Q: What does PET-OMat-S+D3(BJ) (machine-learned potential) give for Sr2SI2 (P-3m1, No. 164)?
A: The bulk elastic modulus is 20 GPa.

Experimentally, unstrained GeSe2 (P21/c) has a band gap of 2.5 eV (crystalline).
Task: estimate the hybrid DFT (HSE06) result for GeSe2 (Fdd2, No. 43) (shear strain of +1.8% between the [100] and [010] directions).
Answer: calculated smallest direct gap 2.609 eV